DFT results

According to PBEsol, an orthorhombic ordered GaP0.4Sb0.6(100) slab (Imm2) (6.2 Å thick layer) has an electron affinity (EA) of 4.9 eV.
At the TASK level, monoclinic ordered BiSbS0.5Te2.5 (P2/m) shows a calculated electronic band gap of 0.7 eV.